Simulation summary

According to rev-vdW-DF2, substitutional C on the Ta site 3.3 Å below the N-terminated ε-TaN(10-11) surface (C relaxes off the site) has a C z-coordinate relative to the top atoms of the clean slab (positive towards vacuum) of -2.54 Å, an off-site displacement of C of 1.28 Å, a nearest C–N separation of 1.35 Å, a Bader charge of the carbon atom of -0.26 e and a maximum host-atom displacement of 0.34 Å. At the rev-vdW-DF2 level, substitutional C at a site 2.2 Å below the Ti(0001) surface (remark: magnetic, but relaxed without spin; a whole plane shifted sideways, so it may depend on the slab's size; metastable, as a structure with a displaced host atom lies over 1 eV lower) shows a C z-coordinate relative to the top atoms of the clean slab (positive towards vacuum) of -2.39 Å, an off-site displacement of C of 0.54 Å, a nearest C–Ti separation of 2.16 Å, a Bader charge of the carbon atom of -1.87 e and a maximum host-atom displacement of 0.98 Å.